Simulation summary

Formula & Functional & Compression modulus [GPa] & expt. \\
\hline
hcp Tc & PBE & 302 & bulk modulus 281 GPa (hcp, polycrystal, 298 K) \\